Q: What does r2SCAN+rVV10 give for the (130) surface plane of BiSnLa (space group Cmcm)?
A: The surface energy is 0.88 J/m2.

Q: What does r2SCAN+rVV10 give for the (001) surface plane of V2KTe3 (space group P2_1/m)?
A: The surface energy is 0.49 J/m2.

Q: What does r2SCAN+rVV10 give for the (10-4) surface plane of Ga4La3Ge4 (space group P2/m)?
A: The surface energy is 1.03 J/m2.

Q: What does r2SCAN give for the (211) surface plane of NiTmC2 (space group Amm2) (no spin)?
A: The surface energy is 1.86 J/m2.

Task: estimate the r2SCAN+rVV10 result for the (114) surface plane of AlCu3Se4 (space group I-42m).
Answer: surface energy 0.69 J/m2

Q: What does r2SCAN give for the (110) surface of ZrHg (space group P4/mmm)?
A: The surface energy is 1.32 J/m2.

Task: estimate the r2SCAN+rVV10 result for the (110) surface plane of LaRbS4 (space group P4/nbm) (remark: may be polar).
Answer: surface energy 0.96 J/m2

Task: estimate the r2SCAN result for the (113) surface of Zr13Zn2 (space group P-1).
Answer: surface energy 1.66 J/m2